Calculated properties

DD-PBE0 on HSE06 geometries gives aluminum at the tin position next to zinc at the tin position in tetragonal rutile stannic oxide (charge -2, spin 1/2, about Cs symmetry, nucleus: Zn with 5 O at 2.04 to 2.10 Å, part of the defect, 2.35 Å from the atom with the most spin) (remark: the isotropic part lacks core polarization) an a_iso(⁶⁷Zn) of -4.12 MHz and a b(⁶⁷Zn) (hyperfine convention A∥ = a + 2b) of -0.16 MHz. DD-PBE0 on HSE06 geometries gives Ga on Al's site next to Zn on Al's site in alpha-Al2O3 (space group R-3c) (charge 0, spin 1/2, about C1 symmetry, nucleus: Zn with 5 O at 1.91 to 2.16 Å, part of the defect, 2.26 Å from the atom with the most spin) (remark: HSE06, which gave the structure, may spread the hole too far; the isotropic part lacks core polarization) an a_iso(⁶⁷Zn) of -31.9 MHz and a b(⁶⁷Zn) (hyperfine convention A∥ = a + 2b) of 6.73 MHz.